Q: What does ωB97M-V//ωB97X-D3(BJ) give for the gas-phase dissociative electron attachment e⁻ + Nb(NEt2)2 → Nb(NEt2) + NEt2⁻ (remark: not checked against measurements)?
A: The 0 K thermochemical threshold energy is 3.01 eV.

Q: What does PBE0-D3(BJ)//ωB97X-D3(BJ) give for the gas-phase ion-pair formation e⁻ + C2F5I → CF2I⁺ + CF3⁻ + e⁻ (parent molecule: pentafluoroiodoethane) (remark: not checked against measurements)?
A: The 0 K thermochemical threshold energy is 10.27 eV.

Q: What does PBE0-D3(BJ)//ωB97X-D3(BJ) give for the loss of F⁻ from SiHF₂I on gas-phase electron attachment to leave neutral SiHFI (remark: not checked against measurements)?
A: The 0 K thermochemical threshold energy is 3.17 eV.

Task: estimate the r²SCAN-D4//ωB97X-D3(BJ) result for the gas-phase dissociative ionization e⁻ + ZrF4(SMe2) → ZrF4⁺ + Me2S + 2 e⁻ (remark: not checked against measurements).
Answer: 0 K thermochemical threshold energy 14.19 eV

Q: What does CCSD(T)//ωB97X-D3(BJ) give for the gas-phase dissociative ionization e⁻ + BMe(AsH3) → B(AsH3)⁺ + CH3 + 2 e⁻ (remark: not checked against measurements; a ground state's spin is unsure)?
A: The 0 K thermochemical threshold energy is 10.37 eV.

Task: estimate the r²SCAN-D4//ωB97X-D3(BJ) result for formation of a rearranged CF₃CH(O)CF₃⁺ ion via e⁻ + (CF₃)₂CHOH → CF₃CH(O)CF₃⁺ + H + 2e⁻ in the gas phase (parent molecule: hexafluoroisopropanol).
Answer: 0 K thermochemical threshold energy 12.62 eV

Task: estimate the ωB97M-V//ωB97X-D3(BJ) result for the dissociative (e,2e) reaction of gas-phase BHF leading to neutral BH and the F⁺ ion (remark: not checked against measurements).
Answer: 0 K thermochemical threshold energy 23.71 eV

Q: What does ωB97M-V//ωB97X-D3(BJ) give for the gas-phase dissociative ionization e⁻ + WO2(NH2) → WO(NH2)⁺ + O + 2 e⁻ (remark: not checked against measurements; a ground state's spin is unsure)?
A: The 0 K thermochemical threshold energy is 15.09 eV.

Task: estimate the PBE0-D3(BJ)//ωB97X-D3(BJ) result for the gas-phase dissociative ionization e⁻ + VEtCl3 → VEtCl2 + Cl⁺ + 2 e⁻ (remark: not checked against measurements).
Answer: 0 K thermochemical threshold energy 16.30 eV

Q: What does ωB97M-V//ωB97X-D3(BJ) give for the dissociative (e,2e) reaction of gas-phase CH₂FCHF leading to neutral CH₂FCF and the H⁺ ion (parent molecule: 1,2-difluoroethyl radical) (remark: not checked against measurements)?
A: The 0 K thermochemical threshold energy is 17.20 eV.

Task: estimate the ωB97M-V//ωB97X-D3(BJ) result for the gas-phase dissociative ionization e⁻ + Zr(NMe2)(OH)2 → Zr(OH)2⁺ + NMe2 + 2 e⁻ (remark: not checked against measurements).
Answer: 0 K thermochemical threshold energy 10.09 eV

Task: estimate the ωB97M-V//ωB97X-D3(BJ) result for the gas-phase dissociative electron attachment e⁻ + TiF4(thf) → TiF3(thf) + F⁻ (thf: tetrahydrofuran) (remark: not checked against measurements).
Answer: 0 K thermochemical threshold energy 1.91 eV

Task: estimate the PBE0-D3(BJ)//ωB97X-D3(BJ) result for the gas-phase dissociative electron attachment e⁻ + TiCl(OMe)3 → Ti(OMe)3⁻ + Cl (remark: not checked against measurements).
Answer: 0 K thermochemical threshold energy 4.35 eV

Q: What does B2GP-PLYP-D3(BJ)//ωB97X-D3(BJ) give for the gas-phase dissociative ionization e⁻ + SnF4(SMe2) → SnF3(SMe2)⁺ + F + 2 e⁻ (remark: not checked against measurements)?
A: The 0 K thermochemical threshold energy is 12.03 eV.

Q: What does PBE0-D3(BJ)//ωB97X-D3(BJ) give for the gas-phase ion-pair formation e⁻ + GaMe2(OH2) → GaMe(OH2)⁺ + CH3⁻ + e⁻ (remark: not checked against measurements)?
A: The 0 K thermochemical threshold energy is 8.47 eV.

Task: estimate the B2GP-PLYP-D3(BJ)//ωB97X-D3(BJ) result for the dissociative (e,2e) reaction of gas-phase SiHClI₂ leading to neutral SiHClI and the I⁺ ion (remark: not checked against measurements).
Answer: 0 K thermochemical threshold energy 13.30 eV